{"formula": "RhIn2", "case": "thin (10-10)-oriented layer, roughly 13 Å in thickness, outermost In sites occupied by Ga", "xc": "PBEsol", "calculated band gap [eV]": 0.00}
{"formula": "cubic Be6Mn8Si6O24SeS", "sg": "P23, No. 195", "xc": "HISS", "remark": "not the ground state", "calculated band gap [eV]": 4.72}
{"formula": "Sc6Sn2Si", "sg": "P-62m", "case": "(10-10) surface, 19.9 Å film", "xc": "SOGGA", "calculated band gap [eV]": 0.00}
{"formula": "Ti2RuRhCo2Al2", "sg": "P-4m2", "xc": "PBEsol", "calculated band gap [eV]": 0.00}
{"formula": "monoclinic SrCa2Cu3O6", "sg": "C2/m, No. 12", "xc": "PBEsol+DMFT", "calculated band gap [eV]": 0.00}
{"formula": "Hf2ZrC2N", "sg": "P-3m1", "case": "(10-10) surface, 8.4 Å film", "xc": "r2SCAN+SOC", "calculated band gap [eV]": 0.00}
{"formula": "Sc2Pd2Ge3", "sg": "Cmcm", "case": "(110) surface, 7.8 Å film", "xc": "r2SCAN+SOC", "calculated band gap [eV]": 0.00}
{"formula": "hexagonal CaPd2Sn(10-10) slab", "sg": "P63/mmc, No. 194", "case": "3.9 Å thick film", "xc": "vdW-DF-C09", "calculated band gap [eV]": 0.00}
{"formula": "monoclinic Ca5S4Se(100) slab", "sg": "C2/m, No. 12", "case": "11.6 Å thick film", "xc": "r2SCAN", "calculated band gap [eV]": 1.37}
{"formula": "orthorhombic Pd3CuZn(001) slab", "sg": "Cmcm, No. 63", "case": "6.1 Å thick film", "xc": "HISS", "calculated band gap [eV]": 0.00}
{"formula": "orthorhombic Pt5Cu6Zn(001) slab", "sg": "Immm, No. 71", "case": "11.4 Å thick film", "xc": "PBEsol", "calculated band gap [eV]": 0.00}
{"formula": "rock-salt ScN", "sg": "Fm-3m", "xc": "r2SCAN-L", "calculated band gap [eV]": 0.20, "experiment": "band gap 0.9 eV"}
{"formula": "Ba2Ir2SO3", "sg": "Pm", "xc": "HISS", "calculated band gap [eV]": 0.00}
{"formula": "orthorhombic Ti3PN(110) slab", "sg": "Cmcm, No. 63", "case": "12.1 Å thick film", "xc": "BEEF-vdW", "calculated band gap [eV]": 0.00}
{"formula": "monoclinic Mg4ZnCd3Te8", "sg": "C2, No. 5", "xc": "HSE06", "calculated band gap [eV]": 2.43}
{"formula": "rhombohedral Ru2Ni3Cu2", "sg": "R-3m, No. 166", "xc": "r2SCAN", "calculated band gap [eV]": 0.00}